Computed values

According to r²SCAN, CoInGa$_{2}$ (No. 63) has a reflectivity for light of wavelength 450 nm of 57 %, a reflectivity for light of wavelength 550 nm of 56 %, a reflectivity for light of wavelength 633 nm of 55 % and a reflectivity for light of wavelength 650 nm of 55 %. At the r²SCAN level, BaBi$_{2}$Mo$_{4}$O$_{16}$ (No. 15) shows a compression modulus of 45 GPa. According to r2SCAN+rVV10, C$_{16}$H$_{12}$ClFO$_{3}$S (No. 2) has an average volume per atom of 10.2 Å3/atom. At the r2SCAN+rVV10 level, LaAcBiN (No. 129) shows an average volume per atom of 29.0 Å3/atom. At the r²SCAN level, Cs$_{2}$TlAl$_{3}$F$_{12}$ (No. 166) shows an energy offset between the first and second valence bands of 1.74 eV. At the r²SCAN level, AgAu$_{6}$Al (No. 123) shows an interband ε$_{2}$ at 3 eV of 8.8 and an interband ε$_{2}$ at 5 eV of 4.5. According to r²SCAN, La$_{2}$AgAu$_{6}$ (No. 164) has an electronic density of states at the Fermi level N(E$_{F}$) of 0.43 per eV per atom. According to r²SCAN, Ba$_{3}$Rh$_{2}$Sn$_{4}$ (No. 12) has a mean imaginary dielectric constant ε₂ due to interband transitions at wavelengths of 800 to 2500 nm of 23.